Computed values

| compound | space group | system | method | remark | substitution energy [eV] |
|---|---|---|---|---|---|
| rhombohedral Al3NiTa2 | R-3m, #166 | point defect Si_Al, sublattice concentration 1/12 | PET-OMAD-S (machine-learned potential) | - | -0.5 |
| trigonal Zr5Te6 | P-3m1, #164 | point defect Fe_Zr (site 1 of 4), sublattice concentration 1/15 | PBEsol | - | 3.5 |
| Cd2SSe | Pmm2 | In substituting for Cd (site 5 of 6), 1 in 16 | HSE06 | doubtful: the k-mesh, or the interpolation on it, may be too coarse | 1.1 |
| B11 AuTi | - | point defect Zn_Ti, sublattice concentration 1/16 | PBEsol | - | 1.1 |
| monoclinic Ga7Cu2Sr3 | C2/m, #12 | point defect Ni_Cu, sublattice concentration 1/6 | r2SCAN | - | -0.2 |
| tetragonal Al4Pd3Mn | P4/mmm, #123 | point defect Co_Mn, sublattice concentration 1/4 | r2SCAN | doubtful | 0.1 |
| rhombohedral Cr7V6 | R-3m, #166 | point defect Mo_V (15-fold site), sublattice concentration 1/24 | mBEEF | doubtful: it includes the strain energy of another functional's geometry | -0.1 |
| trigonal PtTiTe4 | P-3m1, #164 | point defect Sb_Pt, sublattice concentration 1/4 | PET-OMat-S (machine-learned potential) | doubtful: it includes the strain energy of another functional's geometry | 1.5 |
| monoclinic ordered MoAs0.75P0.25 | Pm, #6 | point defect Sb_As (site 1 of 3), sublattice concentration 1/12 | HSE06 | - | 1.3 |
| monoclinic ordered Mg0.625Zn0.375O | P2/m, #10 | point defect Ga_Mg (site 3 of 3), sublattice concentration 1/10 | r2SCAN+rVV10 | - | 4.5 |
| monoclinic ordered Ga0.25Al0.75As | Cm, #8 | point defect Ge_Ga (site 1 of 2), sublattice concentration 1/4 | HSE06 | doubtful: it includes the strain energy of another functional's geometry | 1.7 |
| orthorhombic VBiMg2O6 | Cmcm, #63 | point defect S_O (4-fold site), sublattice concentration 1/24 | PBEsol | - | 3.2 |
| IrN2 | P21/c | Ag substituting for Ir, 1 in 16 | r2SCAN | doubtful | 3.3 |
| CrB-type SrGe | Cmcm, #63 | point defect Ba_Sr, sublattice concentration 1/16 | SevenNet-0 (machine-learned potential) | - | 0.0 |
| hexagonal Pb3InZr5 | P6_3/mcm, #193 | point defect Sc_Zr (7-fold site), sublattice concentration 1/20 | TM | doubtful: it includes the strain energy of another functional's geometry | -0.1 |
| Cu2ZnSnS4 | I-4 | Pt substituting for Zn, 1 in 4 | PET-OMat-S (machine-learned potential) | - | 2.1 |
| monoclinic Sn3In2Ba3 | P2_1/m, #11 | point defect Al_Sn (9-fold site), sublattice concentration 1/12 | r2SCAN | - | 1.2 |
| TaFeCo4 | F-43m | Nb substituting for Ta, 1 in 4 | vdW-DF-cx | doubtful: it includes the strain energy of another functional's geometry | 0.2 |
| hexagonal ordered Nb2In0.5Ga0.5B | P-6m2, #187 | point defect Zn_Ga, sublattice concentration 1/4 | r2SCAN | - | 0.9 |
| tetragonal ordered Mg0.75Cd0.125Zn0.125S | P4/mmm, #123 | point defect As_S (next to 6 Mg), sublattice concentration 1/16 | vdW-DF2 | doubtful: it includes the strain energy of another functional's geometry | 3.4 |
| orthorhombic Sc2YO4 | Cmcm, #63 | point defect N_O (next to 2 Sc and 2 Y), sublattice concentration 1/24 | r2SCAN | - | 2.3 |
| LuCuPbSe3 | Cmcm | Zr substituting for Lu, 1 in 6 | HSE06 | doubtful: it includes the strain energy of another functional's geometry | 1.8 |
| hexagonal Ta2N | P-31m, #162 | point defect Ba_Ta, sublattice concentration 1/18 | AM05 | doubtful: it includes the strain energy of another functional's geometry | 5.9 |
| GaSF | - | point defect Cd_Ga in a sheet, sublattice concentration 1/12 | PBEsol | - | 3.0 |
| orthorhombic Al2GaP2Sb | Imm2, #44 | point defect Se_Sb, sublattice concentration 1/5 | r2SCAN+SOC | doubtful: it includes the strain energy of another functional's geometry | -0.4 |
| Sn2Si2Ge3 | Cm | P substituting for Si (site 2 of 4), 1 in 12 | PET-OMAD-S (machine-learned potential) | - | -0.1 |
| tetragonal SnAu8 | I4/mmm, #139 | point defect Bi_Sn, sublattice concentration 1/8 | r2SCAN | - | 0.5 |
| orthorhombic SnGa3Cu4La2 | C222, #21 | point defect Si_Ga (5-fold site), sublattice concentration 1/9 | PBEsol | - | -0.6 |
| tetragonal CuAg2SbS4 | I-42m, #121 | point defect Te_S, sublattice concentration 1/16 | SevenNet-l3i5 (machine-learned potential) | - | 0.2 |
| SrIr2As2 | I4/mmm | Si substituting for As, 1 in 10 | HSE06 | - | -0.5 |
| monoclinic Ti6Ba2O13 | C2/m, #12 | point defect La_Ti (site 3 of 3), sublattice concentration 1/12 | r2SCAN | - | 0.3 |
| tetragonal Co3WTi4 | P4/mmm, #123 | point defect Hf_Ti (next to 4 Co, 6 Ti and 4 W), sublattice concentration 1/16 | HSE06 | - | 0.5 |